First-principles data

As measured, unstrained RbBr (NaCl structure, Fm-3m) has an electronic permittivity of 2.33 (square of refractive index) and a refractive index of 1.5528 (at 589 nm, 298 K). PBEsol gives rock salt RbBr (Fm-3m, #225) ((110) in-plane biaxial strain of +3%, no out-of-plane cell relaxation) a lowest ω_opt(Γ) (< 0 if imaginary) of 68.22 1/cm, a ⟨ε∞⟩ of 2.529 and a directionally averaged long-wavelength refractive index of 1.590.

PET-OMAD-S (machine-learned potential) gives Sn5Si9 (R3m, #160) a lowest ω_opt(Γ) (< 0 if imaginary) of 29.01 1/cm.

PET-OMat-S (machine-learned potential) gives Bi2ScFeO6 (R3, #146) a lowest ω_opt(Γ) (< 0 if imaginary) of 81.46 1/cm.

rigid-ion Morse (force field) gives MgZn5O6 (Cm, #8) a lowest ω_opt(Γ) (< 0 if imaginary) of 96.87 1/cm.

MACE-MPA-0 (machine-learned potential) gives GaVCGe (P3m1) a lowest ω_opt(Γ) (< 0 if imaginary) of 34.98 1/cm.

GFN1-xTB (tight binding) gives a two-dimensional crystal of PbSe (biaxial in-plane strain ε = +2.4%) a lowest ω_opt(Γ) (< 0 if imaginary) of -45.91 1/cm.

PET-MAD-S 1.6 (machine-learned potential) gives Mg3Zn5Te8 (Pm) a lowest ω_opt(Γ) (< 0 if imaginary) of 26.26 1/cm.

LDA gives MgZnO2 (P-4m2) a lowest ω_opt(Γ) (< 0 if imaginary) of 183.8 1/cm.

PBEsol predicts that HfZrCN (P4/mmm) has a lowest ω_opt(Γ) (< 0 if imaginary) of 187.0 1/cm.

vdW-DF-cx gives Cs2FCl (R-3m) a lowest ω_opt(Γ) (< 0 if imaginary) of 54.41 1/cm.

Experiment gives La2O3 (P-3m1) an electronic permittivity of 4 (from refractive index squared). PBE gives La2O3 (P6/mmm) (started as P-62m) a lowest ω_opt(Γ) (< 0 if imaginary) of 61.77 1/cm and a ⟨ε∞⟩ of 3.676.

PET-OMat-S (machine-learned potential) predicts that AuVO2 (R-3m, #166) has a lowest ω_opt(Γ) (< 0 if imaginary) of 13.15 1/cm.